First-principles data

PET-MAD-S 1.6 (machine-learned potential) gives Au1 In1 Sn1 [P42/mmc] (remark: without LO-TO splitting) a highest optical phonon frequency at Γ of 140 cm^-1. r2SCAN+D3(BJ) predicts that Ta2W2S7Se [P3m1] has a cell volume per atom of 19.0 Å³/atom. PBEsol gives As1 Ca1 La1 Se1 [R3m] an elastic tensor component C13 of 38.38 GPa, an elastic tensor component C33 of 85.91 GPa, an elastic tensor component C44 of 41.91 GPa, a Voigt-Reuss-Hill Poisson ratio ν_VRH of 0.245, a longitudinal wave velocity of the polycrystalline aggregate of 4.526 km/s and a v_t (polycrystal) of 2.631 km/s. r²SCAN gives Ga1 Mo1 Nb1 Sc1 [P4mm] a lowest q = 0 optical phonon frequency ν_opt (minus sign if imaginary) of 119.8 cm^-1. r²SCAN predicts that LiCuInAlTe4 [I-4] (+3% uniaxial strain along [110]) has an energy relative to the unstrained structure of 4.006 meV atom⁻¹ and a uniaxial stress (+ tensile, − compressive) of 1.391 GPa. PET-OMAD-S (machine-learned potential) predicts that Cu5 Pt3 [R-3m] has an incompressibility of 190 GPa. SCAN+rVV10 predicts that Ba1 Br3 Cs1 [I4/mcm] has a cell volume per atom of 44.8 Å³/atom. r²SCAN gives Li4ZnAs2 [R-3m] a ΔE_f of -0.68 eV/atom. PBEsol+D3(BJ) predicts that aluminum monotelluride (AlTe) [Fm-3m] has a D(E) averaged from about 0.2 eV below to about 0.2 eV above E_F of 0.430 states/eV per atom and a mean carrier speed at the Fermi energy of 10.19 10⁵ m/s. r²SCAN predicts that Al1 In4 N3 P2 [Imm2] has a mixing enthalpy with respect to Imm2 In4AlP5 and Imm2 In4AlN5 of 160.2 meV atom⁻¹. PBEsol predicts that Al1 F6 Rh1 [R-3] has a low-frequency dielectric constant of 5.2. PET-OMAD-S (machine-learned potential) predicts that Al1 Mg1 Zn1 [F-43m] has a lowest q = 0 optical phonon frequency ν_opt (minus sign if imaginary) of 215.8 cm^-1. r²SCAN predicts that Cd4 S2 Se1 Te1 [Cm] has a ΔE_f of -0.72 eV/atom. r2SCAN+rVV10 gives Pd1 S3 Si1 [C2/m] (uniaxial strain ε = -2.25% along [010]) a cell volume per atom of 20.5 Å³/atom. PBEsol predicts that Br1 Cl2 Cu2 Hg1 I1 [P1] ((001)-plane biaxial strain: +1.6%) has an energy relative to the unstrained structure of 0.924 meV atom⁻¹ and a half-trace of the in-plane stress tensor (compression negative) of 0.343 GPa. HSE06 predicts that NbRhSn half-Heusler (uniaxially strained by +1.5% along [111], zero transverse strain) has a calculated E_g of 1.33 eV.